DFT results

## Sn2GeSi2 (110) surface (C2/m), d_slab = 8.2 Å, hydrogen termination
DFT-r2SCAN results
CBM depth below vacuum: 3.3 eV

## Ca4InSb (P4/mmm), (101) surface, 17.2 Å film
r2SCAN+SOC results
CBM depth below vacuum: 2.3 eV